With RPBE, we obtain for a single W adatom on Ge-substituted Cu(111) (Ge in 1/4 of the top layer) (remark: not checked against measurements; the adatom is metastable, as it's lower once it enters or rearranges the surface; functionals disagree on its spin; the added element's arrangement is assumed) an adatom migration barrier for hopping in the most favorable direction of 0.096 eV.